First-principles data

* amorphous form of InGaZnO₄, O atom (bonded to 1 In, 1 Ga and 1 Zn; 3.96 Å from the defect) at interstitial H (charge -1; as H on metal; nearest metals Zn at 1.7 Å, Zn at 1.8 Å, Ga at 3.0 Å, Ga at 3.0 Å and Zn at 3.2 Å): r²SCAN (remark: not checked against measurements; a learned potential made the glass; usually not the lowest form at this charge; without the cell's charged background, about 0.2 eV higher per unit of positive charge; with the core hole its sign may differ) initial-state oxygen 1s core-electron binding energy minus its mean value in the film without defects -0.38 eV, O 1s binding energy shift in the initial-state approximation, relative to the same atom without the defect 0.00 eV